Simulation summary

Task: estimate the r²SCAN+rVV10 result for W(CO)6 adsorbed on a full inhibitor layer of butanethiol (bound by BuSH → C4H9S* + ½ H2; 6.1 per nm²), less one molecule per cell, on bare W(110) (1.48 nm² cell) (remark: not checked against measurements; the reference layer relaxed to a lower form).
Answer: molecular adsorption energy (negative if bound) -0.56 eV

Task: estimate the transition-state theory on ωB97M-V//r²SCAN+rVV10 result for Si(NCO)4 adsorbed on a full inhibitor layer of (dimethylamino)trimethylsilane (bound by SiMe3(NMe2) + H* → SiC3H9* + C2H7N; 2.8 per nm²) on amorphous SiO2 with 4.1×10¹⁴ OH/cm² (in-plane cell area 1.45 nm², pressure of the gas 10 Pa) (remark: not checked against measurements; one patch of a glass that a learned potential made; the slab has a lower form; with estimated vibrations).
Answer: log10 of the equilibrium fractional coverage by the intact molecule, ignoring reactions (250 °C) -6.2

Q: What does transition-state theory on ωB97M-V//r²SCAN+rVV10 give for the reaction HfCl4 → HfCl3* + Cl* at a full inhibitor layer of benzotriazole (bound by benzotriazole + OH* → C6H4N3* + H2O; 4.2 per nm²), less one molecule per cell, on amorphous HfO2 with 6.7×10¹⁴ OH/cm² (in-plane cell area 1.19 nm², pressure of the gas 10 Pa) (remark: not checked against measurements; from a constrained structure, not a true saddle; one patch of a glass that a learned potential made; the top may be a constrained point on the way into the layer; with estimated vibrations)?
A: The Arrhenius activation energy of the reaction from the adsorbed state (250 °C) is 0.95 eV, the log10 of the rate constant of the reaction from the adsorbed state in s⁻¹ (250 °C) is 5.3 and the log10 of the forward rate per site in s⁻¹, ignoring the reverse reaction (250 °C) is 2.8.

Task: estimate the transition-state theory on optB88-vdW//r²SCAN+rVV10 result for the reaction Ru(EtCp)2 → Ru(EtCp)* + EtCp* (Ru(EtCp)2 = bis(ethylcyclopentadienyl)ruthenium) at a full inhibitor layer of (dimethylamino)trimethylsilane (bound by SiMe3(NMe2) → SiC5H14N* + ½ H2; 1.9 per nm²) on bare Cu(110) (1.08 nm² cell, gas at 10 Pa) (remark: not checked against measurements; a surface atom is drawn up, over an unknown barrier; from a constrained structure, not a true saddle; the inhibitors move aside, over an unknown barrier; with estimated vibrations).
Answer: log10 of the rate constant of the reaction from the adsorbed state in s⁻¹ (250 °C) -21.4

Q: What does transition-state theory on r²SCAN+rVV10 give for MoO2Cl2 adsorbed on GaN(0001) with every outermost Ga atom capped, 75% by OH and 25% by H2O (1.05 nm² surface unit cell) (remark: not checked against measurements; includes a rearrangement of the surface; the polar slab has an unscreened field; the slab has a lower form)?
A: The Arrhenius activation energy of molecular desorption (250 °C) is 1.58 eV, the log10 of the prefactor of molecular desorption in s⁻¹ (250 °C) is 19.6, the log10 of the rate constant of molecular desorption in s⁻¹ (150 °C) is 0.8, the log10 of the rate constant of molecular desorption in s⁻¹ (250 °C) is 4.4, the log10 of the rate constant of molecular desorption in s⁻¹ (350 °C) is 6.9 and the log10 of the rate constant of molecular desorption in s⁻¹ (450 °C) is 8.6.

Q: What does transition-state theory on HSE06-D3(BJ)//r²SCAN+rVV10 give for the reaction MoH(C5H5)2* + H2 → MoH2(C5H5)2* + H* (with that H on an atom that held the fragment, and then MoC10H12 leaves to the gas) on Cp2MoH2-exposed amorphous Ta2O5 (4.7 OH·nm⁻²) carrying O-MoH(C5H5)2* from reaction with O-H*, with H2 released (in-plane cell area 1.27 nm², pressure of the gas 10 Pa) (remark: not checked against measurements; a lower path may exist; one patch of a glass that a learned potential made; the precursor's own reaction is doubtful; the slab has a lower form)?
A: The Arrhenius activation energy of the reaction from the adsorbed state (250 °C) is 1.09 eV, the log10 of the rate constant of the reaction from the adsorbed state in s⁻¹ (250 °C) is 1.1, the log10 of the reverse rate constant in s⁻¹ (250 °C) is 0.3 and the log10 of the reaction probability per collision (250 °C) is -11.6.

Q: What does optB88-vdW//r²SCAN+rVV10 give for tricarbonyl(trimethylenemethane)ruthenium adsorbed on a full inhibitor layer of aniline (bound by aniline → C6H6N* + ½ H2; 3.0 per nm²) on bare Rh(111) (0.99 nm² cell) (remark: not checked against measurements; its electronic state is in doubt; r2SCAN+rVV10's magnetism here may be an artefact)?
A: The molecular adsorption energy (negative if bound) is -0.91 eV.

Task: estimate the r²SCAN+rVV10 result for the reaction [C8H18O3P]* + HfCl4 → Cl* + [C8H18O3P]HfCl3* at a full inhibitor layer of octylphosphonic acid (bound by OctPO3H2 → PC8H18O3* + ½ H2; 5.7 per nm²) on pristine Ru(0001) (1.57 nm² surface unit cell) (remark: not checked against measurements; a lower path may exist; the top may be a constrained point on the way into the layer).
Answer: transition-state energy (relative to the separated reactants) 3.14 eV

Task: estimate the transition-state theory on optB88-vdW//r²SCAN+rVV10 result for (cyclopentadienyl)tris(dimethylamido)zirconium adsorbed on a full inhibitor layer of butanethiol (bound by BuSH → C4H9S* + ½ H2; 5.6 per nm²) on clean TiN(100) surface (in-plane cell area 1.78 nm², pressure of the gas 10 Pa) (remark: not checked against measurements; the reference layer relaxed to a lower form; with estimated vibrations).
Answer: log10 of the equilibrium fractional coverage by the intact molecule, ignoring reactions (250 °C) -8.6

Task: estimate the r²SCAN+rVV10 result for the reaction Ru(tmm)(CO)3 → Ru(tmm)(CO)2* + CO* (Ru(tmm)(CO)3 = tricarbonyl(trimethylenemethane)ruthenium) on Co(0001)-(1×1)-H with H in fcc sites (0.84 nm² surface unit cell) (remark: not checked against measurements).
Answer: reaction energy (from the separated reactants to the adsorbed products, with the surface annealed) 0.46 eV

Q: What does transition-state theory on rev-vdW-DF2//r²SCAN+rVV10 give for the reaction O-[C6H11]* + Hf(NMe2)4 → O-Hf(NMe2)3* + [C6H11]NMe2 (Hf(NMe2)4 = tetrakis(dimethylamido)hafnium) at a full inhibitor layer of 3-hexyne (bound by hexyne + H* → C6H11*; 2.7 per nm²) on amorphous MoO3 with 4.1 OH/nm² (model of the native oxide on Mo) (in-plane cell area 1.46 nm², pressure of the gas 10 Pa) (remark: not checked against measurements; a higher saddle may lie on the way; a structure isn't fully relaxed; from a constrained structure, not a true saddle; its electronic state is in doubt; one patch of a glass that a learned potential made; other bonds change too; the true top may be higher; with estimated vibrations)?
A: The log10 of the net rate per site in s⁻¹, ignoring competing reactions (150 °C) is 4.1 and the log10 of the net rate per site in s⁻¹, ignoring competing reactions (250 °C) is 4.1.

Q: What does transition-state theory on rev-vdW-DF2//r²SCAN+rVV10 give for the reaction Mo(PhEt)(PhEt·H)* + H2 → MoH(PhEt)* + PhEt·H2 on β-Si3N4(0001) with 6.0 OH and 6.0 NH per nm², carrying the product of O-H* + Mo(PhEt)2 → O-Mo(PhEt)(PhEt·H)* (in-plane cell area 1.50 nm², pressure of the gas 10 Pa) (remark: not checked against measurements; a higher saddle may lie on the way; a lower path may exist; the reference surface relaxed to a lower form; the slab has a lower form; the surface rearranged as it relaxed; with estimated vibrations)?
A: The Arrhenius activation energy of the reaction from the adsorbed state (250 °C) is 1.06 eV, the log10 of the rate constant of the reaction from the adsorbed state in s⁻¹ (250 °C) is 0.8, the log10 of the reverse rate constant in s⁻¹ (250 °C) is 11.1 and the log10 of the reaction probability per collision (250 °C) is -12.1.

Task: estimate the transition-state theory on optB88-vdW//r²SCAN+rVV10 result for the reaction MoCl5 → MoCl4* + Cl* at a full inhibitor layer of butanethiol (bound by BuSH → C4H9S* + H*; 3.6 per nm²) on bare Si-Co-Si-terminated CoSi2(111) surface (in-plane cell area 1.10 nm², pressure of the gas 10 Pa) (remark: not checked against measurements; each molecule is taken to wait as the bound ion; from a constrained structure, not a true saddle; the adsorbed precursor is ionized, so this holds only at about one per cell; with estimated vibrations).
Answer: Arrhenius activation energy of the reaction from the adsorbed state (400 °C) 0.34 eV, log10 of the rate constant of the reaction from the adsorbed state in s⁻¹ (400 °C) 8.6 and log10 of the forward rate per site in s⁻¹, ignoring the reverse reaction (400 °C) 4.1

Task: estimate the rev-vdW-DF2//r²SCAN+rVV10 result for the reaction [C6H5N]H* + Hf(NMe2)4 → [C6H5N]Hf(NMe2)3* + HNMe2 (Hf(NMe2)4 = tetrakis(dimethylamido)hafnium) at a full inhibitor layer of aniline (bound by aniline + OH* → C6H6N* + H2O; 4.9 per nm²) on (0001) facet of wurtzite-type ZnO bearing 5.6 bridging hydroxyl (OH) groups per square nanometer (1.44 nm² surface unit cell) (remark: not checked against measurements; from a constrained structure, not a true saddle; the polar slab has an unscreened field).
Answer: transition-state energy (relative to the separated reactants) 7.11 eV and activation barrier (from the adsorbed state) 7.70 eV

Q: What does HSE06-D3(BJ)//r²SCAN+rVV10 give for H2 adsorbed on a full inhibitor layer of (dimethylamino)dimethyl(octyl)silane (bound by SiMe2(nOct)(NMe2) + H* → SiC10H23* + C2H7N; 2.7 per nm²) on amorphous Al2O3 with 7.2×10¹⁴ OH/cm² (1.11 nm² surface unit cell) (remark: r2SCAN+rVV10 missed its lab check on layers' densities and losses; includes a surface proton's move; one patch of a glass that a learned potential made; the slab has a lower form)?
A: The molecular adsorption energy (negative if bound) is -0.17 eV.

Task: estimate the r²SCAN+rVV10 result for the reaction Si-H* + Ru(dmbd)(CO)3 → Si-Ru(CO)3(dmbd·H)* (Ru(dmbd)(CO)3 = tricarbonyl(2,3-dimethylbutadiene)ruthenium) on H–Si(110) (every top-layer Si singly H-terminated) (1.25 nm² surface unit cell) (remark: not checked against measurements).
Answer: reaction energy (from the separated reactants to the adsorbed products) 0.40 eV

Q: What does r²SCAN+rVV10 give for MoO2Cl2 adsorbed on a full inhibitor layer of aniline (bound by aniline → C6H6N* + ½ H2; 3.9 per nm²), less one molecule per cell, on Mo(110)-(2×1)-O (0.5 ML, threefold hollow sites) (1.82 nm² surface unit cell)?
A: The shortest distance from the molecule's O to the surface's Mo is 2.09 Å, the shortest distance from the molecule's Mo to the surface's O is 2.09 Å, the height of the precursor's Mo above the undisturbed layer's top heavy atom is -2.3 Å and the net Bader charge of the adsorbed molecule is -0.73 e.

Task: estimate the HSE06-D3(BJ)//r²SCAN+rVV10 result for the reaction Ru(tmm)(CO)3 → RuC7H6O3* (in which the surface's O-H bond parts; Ru(tmm)(CO)3 = tricarbonyl(trimethylenemethane)ruthenium) on hydroxylated hexagonal La2O3(0001), with 10.0 OH per nm² (1.20 nm² cell) (remark: r2SCAN+rVV10 missed its lab check on barriers; includes a rearrangement of the surface; the slab has a lower form; the surface has many forms, and lower ones may exist).
Answer: activation barrier (from the adsorbed state) 0.71 eV

Q: What does transition-state theory on optB88-vdW//r²SCAN+rVV10 give for HfCl4 adsorbed on Si0.5Ge0.5(100) with Si-OH and Ge-H on every dimer, zigzagging between the two sides of the row (1.22 nm² surface unit cell) (remark: not checked against measurements; one random arrangement of the alloy)?
A: The Arrhenius activation energy of molecular desorption (250 °C) is 1.11 eV, the log10 of the rate constant of molecular desorption in s⁻¹ (150 °C) is 3.9, the log10 of the rate constant of molecular desorption in s⁻¹ (250 °C) is 6.5, the log10 of the rate constant of molecular desorption in s⁻¹ (350 °C) is 8.2 and the log10 of the rate constant of molecular desorption in s⁻¹ (450 °C) is 9.4.

Task: estimate the transition-state theory on optB88-vdW//r²SCAN+rVV10 result for the reaction C2H5O* → C2H4O + H* at a full inhibitor layer of ethanol (bound by EtOH → C2H5O* + H*; 5.1 per nm²) on clean (001) surface of C54-type TiSi2 (1.57 nm² surface unit cell) (remark: r2SCAN+rVV10 missed its lab check on layers' densities and losses; a lower path may exist; the slab has a lower form; with estimated vibrations).
Answer: log10 of the rate constant of the forward reaction in s⁻¹ (250 °C) -2.9

Q: What does optB88-vdW//r²SCAN+rVV10 give for the reaction Ru(tmm)(CO)3 → C7H5O3Ru* + H* (by C-H scission, and then H2O leaves to the gas; Ru(tmm)(CO)3 = tricarbonyl(trimethylenemethane)ruthenium) at a full inhibitor layer of 3-hexyne (bound by hexyne + H* → C6H11*; 2.8 per nm²), less one molecule per cell, on wurtzite CoO(0001) with 5.7 bridging OH per nm² (a model of cobalt's native oxide) (1.40 nm² cell) (remark: not checked against measurements; this method nearly closes the oxide's gap)?
A: The reaction energy (from the separated reactants to the adsorbed products) is -0.08 eV and the reaction energy (from the separated reactants to the separated products) is 0.68 eV.

Task: estimate the transition-state theory on optB88-vdW//r²SCAN+rVV10 result for the reaction MoO2Cl2 → MoOCl2* + O* at a full inhibitor layer of pyridine (bound by pyridine → C5H4N* + ½ H2; 5.2 per nm²) on distorted cubic TaN(100), bare (in-plane cell area 1.54 nm², pressure of the gas 10 Pa) (remark: not checked against measurements; the adsorbed precursor is ionized, so this holds only at about one per cell; the ideal slab's distortion is peculiar to this cell; the reference layer relaxed to a lower form; with estimated vibrations).
Answer: Arrhenius activation energy of the reaction from the adsorbed state (400 °C) 1.77 eV, log10 of the rate constant of the reaction from the adsorbed state in s⁻¹ (400 °C) -3.4 and log10 of the forward rate per site in s⁻¹, ignoring the reverse reaction (400 °C) -7.6

Q: What does r²SCAN+rVV10 give for the reaction MoO2Br* + H2 → (MoO2Br·H2)* (with its H-H bond parted) on model native oxide of W (amorphous WO3, 4.1 OH per nm²) bearing O-MoO2Br* from O-H* + MoO2Br2 → O-MoO2Br* + HBr (1.46 nm² surface unit cell) (remark: not checked against measurements; one patch of a glass that a learned potential made; the path was followed in a higher electronic state)?
A: The reaction energy (from the separated reactants to the adsorbed products) is -0.30 eV.

Task: estimate the HSE06-D3(BJ)//r²SCAN+rVV10 result for the reaction [C2H5O]* + MoCl5 → Cl* + [C2H5O]MoCl4 at a full inhibitor layer of ethanol (bound by EtOH + OH* → C2H5O* + H2O; 4.5 per nm²) on hydroxylated monoclinic ZrO2(-111), with 4.5 bridging OH per nm² (1.33 nm² cell) (remark: not checked against measurements).
Answer: reaction energy (from the separated reactants to the separated products) -0.67 eV